Crystal, Symmetry, Method, Calculated band-gap energy [eV]
Cu12PdO4(PO4)3, Cm, HSE06 hybrid DFT, 0.00